Simulation summary

Within TASK, interstitial H near the Al2O3/In0.5Ga0.5As(110) interface (8.0 Å into the In0.5Ga0.5As from interface 2, the lower (110) face of In0.5Ga0.5As against Al2O3, bonded to 1 As at charge +1, bonded to 1 Ga at charge -1) (remark: one site in one model; shallow levels aren't counted) is found to have a stable defect charge at EF − EV = 0, with EV that of In0.5Ga0.5As of 1 e and a lowest-energy charge state with the Fermi level at the In0.5Ga0.5As CBM of -1 e.